First-principles data

We ran r²SCAN+rVV10 on WN(0001) covered by rhombohedral Al2O3(0001) (remark: this method missed its lab check) and found that its static permittivity of the film's bulk crystal along the normal is 11.2 and its electronic permittivity of the film's bulk crystal along the normal is 3.08.
When Re(0001) on TiO2(110) (brookite structure) is calculated with r²SCAN+rVV10, the spacing is 1.84 Å.
We ran HSE06 + SOC on Mg0.3125Zn0.6875O/Mg0.0625Zn0.9375O on ZnO(0001) and found that its electron barrier from the first layer into the second is -0.348 eV, its calculated first layer's gap is 3.149 eV and its calculated second layer's gap is 2.606 eV.
When a crystalline TaZrN2/a-HfO2 stack, interfacial oxygen 7 nm⁻² is calculated with DFT (r2SCAN) (remark: a learned potential made the glass; this method failed its lab check), the effective work function is 4.417 eV.